With r2SCAN, we obtain for the (310) surface of tetragonal Mg2VRh5B2 (space group P4/mbm) a specific surface energy of 2.16 J m⁻².
Calculations on the (111) surface of antifluorite Li2Te with r²SCAN+rVV10 yield a specific surface energy of 0.34 J m⁻².